{"formula": "Ag3TeSe3Br", "sg": "R3m", "xc": "r2SCAN meta-GGA", "volume [Å³ per atom]": 28.6}
{"formula": "KHI2", "sg": "I4/mcm", "xc": "MACE-MPA-0 (machine-learned potential)", "volume [Å³ per atom]": 35.7}